Computed values

Q: What does HSE06 hybrid DFT give for a Si dangling bond (backed by three C) with N in place of the Si near the interface of Al2O3 on 4H-SiC(0001) (0.9 Å into the 4H-SiC from interface 1, the Si face, (0001), of 4H-SiC against Al2O3) (remark: one site in one model)?
A: The distance from the N atom to its nearest bonded neighbor, C, in the +2 charge state is 1.420 Å and the partial charge of the nitrogen atom from intrinsic atomic orbitals, charge state +2 is 0.12 e.